First-principles data

According to rev-vdW-DF2, the band of the bend of OH bonded to Si (3 modes per cell) at the reacting site after the step O-H* + Mo(NMe2)4 → O-Mo(NMe2)3* + HNMe2 on (101) surface of α-cristobalite SiO$_{2}$ with 4.9 Q³ silanols/nm² (1.6 nm² cell) (remark: such values missed their lab check in r2SCAN+rVV10; the product may have lower forms) has an intensity-weighted ⟨ν̃_harm⟩ of 1005 cm⁻¹. According to rev-vdW-DF2, the band of the symmetric N-C stretch of CH3 bonded to N (one mode per cell) at the reacting site after the step N-Hf(NH2)(NMe2)2* + NH3 → N-Hf(NH2)2(NMe2)* + HNMe2 (earlier: Hf(NMe2)4 binds at N-H and loses NMe2 as HNMe2, then NH3 replaces the grafted group's NMe2 with NH2, releasing HNMe2) on β-Si3N4(0001) with 6.0 NH2 and 6.0 NH per nm² (1.5 nm² cell) (remark: such values missed their lab check in r2SCAN+rVV10; the product may have lower forms) has a harmonic frequency of 948 cm⁻¹. According to r²SCAN+rVV10, the band of the Hf-O stretch of OH bonded to Hf (one mode per cell) at the reacting site before the step O-H* + TiCl4 → O-TiCl3* + HCl on hydroxylated monoclinic HfO2(-111), with 2.3 terminal OH and 2.3 bridging OH per nm² (1.3 nm² cell) (remark: such values missed their lab check in r2SCAN+rVV10; less sure, as it couples to atoms that were held) has a harmonic frequency of 540 cm⁻¹. At the r²SCAN+rVV10 level, the band of the bend of GeH bonded to Ge and two Si (2 modes per cell) at the reacting site after the step Ge2H6(g) → Ge2H5* + H* (at the two atoms of one dimer (bare Ge and bare Ge)) on Si(001)-(2×1) slab with the remaining surface sites passivated by hydrogen (2.4 nm² cell) (remark: the product may have lower forms) shows an intensity-weighted ⟨ν̃_harm⟩ of 566 cm⁻¹ and a harmonic vibrational frequency upon H-to-D isotopic substitution of 404 cm⁻¹. According to RPBE at r²SCAN's lattice, the As–B complex (As$_{\mathrm{N}}$–B$_{\mathrm{Ga}}$) in α-gallium(III) nitride (charge 0, Cs symmetry, local vibrational mode: the 3rd highest of 5, in a phonon gap) (remark: its lab check passed, but had no case like this) has a harmonic vibrational frequency of 442 cm⁻¹. According to rev-vdW-DF2, the band of the C-H stretch of CH3 bonded to three Mo (the higher in wavenumber of 2 such; one mode per cell) at the reacting site after the step Pt(MeCp)Me3 → Pt(MeCp)Me2* + Me* on clean (110) surface of molybdenum (1.1 nm² cell) (remark: such values missed their lab check in r2SCAN+rVV10; other bonds also changed, which the equation doesn't show; the product may have lower forms) has a harmonic frequency of 2853 cm⁻¹. At the DFT-r2SCAN level, the N–vacancy complex (N$_{\mathrm{O}}$–V$_{\mathrm{Al}}$) in corundum (aluminum oxide) (charge -1, C1 symmetry, local vibrational mode: the only one, mainly a stretch of O-N) (remark: its lab check passed, but had no case like this; may lie within the host's longitudinal optical band) shows a harmonic vibrational frequency of 905 cm⁻¹ and a harmonic wavenumber after ¹⁴N → ¹⁵N isotopic substitution at the defect N atom of 899 cm⁻¹. According to DFT-r2SCAN, the Hf–O complex (Hf$_{\mathrm{Y}}$–O$_{\mathrm{i}}$) in cubic yttria (space group Ia$\bar{3}$) (charge -1, C1 symmetry, local vibrational mode: the 3rd highest of 3, mostly of atoms other than the defect's O) (remark: its lab check passed, but had no case like this; may lie within the host's longitudinal optical band) has a harmonic vibrational frequency of 629 cm⁻¹.